Simulation summary

1. Sr2ZnBiSb [Cmc21, no. 36], 600 K: r2SCAN+rVV10 frequency at 50% cumulative lattice thermal conductivity 29 1/cm, frequency at 90% cumulative lattice thermal conductivity 94 1/cm
2. MgZnFe4O8 [R3m, no. 160]: r2SCAN+U magnetic moment per atom 0.71 μB per atom [observed: Mg0.5Zn0.5Fe2O4 (alloy, Fd-3m): saturation moment per atom 0.7 μB]